DFT results

crystal  system  method  energy of the first inflection in the sulfur K-edge XANES in the full core-hole (FCH) approximation [eV]  position of the first S K-edge XANES peak (full core hole) [eV]  absorption cross-section at the first S K-edge peak with a full core hole [Mb]  photon energy of the most intense S 1s NEXAFS resonance with a full core hole [eV]
wurtz-stannite MgCu₂SiS₄  element: S, hole: whole  r2SCAN, with a whole hole  2471.9  2475.4  0.148  2475.4